{"compound": "MgO2", "space_group": "Pa-3", "method": "DFT (LDA)", "lowest optical phonon at the zone centre (negative if imaginary) [cm⁻¹]": 219.1, "mean electronic relative permittivity": 3.048, "long-wavelength refractive index (mean over directions)": 1.746, "birefringence (extraordinary less ordinary index)": 0.000}
{"compound": "Li2SiSrTe4", "space_group": "I-42m", "method": "PBEsol+D3(BJ)", "lowest optical phonon at the zone centre (negative if imaginary) [cm⁻¹]": 44.99}
{"compound": "tetrataenite (FeNi)", "system": "+1.5% uniaxial strain along [100]", "method": "DFT-PBEsol", "lowest optical phonon at the zone centre (negative if imaginary) [cm⁻¹]": 214.4}
{"compound": "Cd2O4Zr", "space_group": "Pbam", "method": "DFT-r2SCAN", "lowest optical phonon at the zone centre (negative if imaginary) [cm⁻¹]": 65.22, "mean electronic relative permittivity": 4.790, "long-wavelength refractive index (mean over directions)": 2.189}
{"compound": "β-Ge2Mo", "system": "+1.5% shear strain between [001] and [100]", "method": "DFT-r2SCAN", "lowest optical phonon at the zone centre (negative if imaginary) [cm⁻¹]": 187.2}
{"compound": "AlPtRh2", "space_group": "P4/mmm", "method": "DFT-PBEsol", "lowest optical phonon at the zone centre (negative if imaginary) [cm⁻¹]": 133.1, "resistivity from phonons at 300 K (in the basal plane) [μΩ cm]": 13.75, "resistivity from phonons at 300 K (along c) [μΩ cm]": 11.61, "electron-phonon coupling constant λ": 0.386, "electrons' mean free path at 300 K [nm]": 5.983}
{"compound": "AgCl3Na2", "space_group": "Immm", "system": "+2% biaxial strain in the (001) plane", "method": "DFT-HSE06", "lowest optical phonon at the zone centre (negative if imaginary) [cm⁻¹]": 48.18}
{"compound": "Y2ZrScP2", "space_group": "Immm", "system": "-1.6% biaxial strain in the (001) plane", "method": "DFT-PBEsol", "lowest optical phonon at the zone centre (negative if imaginary) [cm⁻¹]": 125.5}
{"compound": "SeZr2", "space_group": "P63/mmc", "method": "PET-MAD-S 1.6 (machine-learned potential)", "lowest optical phonon at the zone centre (negative if imaginary) [cm⁻¹]": 66.26}
{"compound": "BaMgHfSe4", "space_group": "P4/nbm", "method": "DFT-r2SCAN", "lowest optical phonon at the zone centre (negative if imaginary) [cm⁻¹]": 35.14, "mean electronic relative permittivity": 4.495, "long-wavelength refractive index (mean over directions)": 2.120, "birefringence (extraordinary less ordinary index)": -0.045}
{"compound": "Ba3Se2Te", "space_group": "P-3m1", "method": "DFT (LDA)", "lowest optical phonon at the zone centre (negative if imaginary) [cm⁻¹]": 61.66}
{"compound": "Ag3Pd2", "space_group": "R-3m", "method": "EAM (force field)", "lowest optical phonon at the zone centre (negative if imaginary) [cm⁻¹]": 43.60}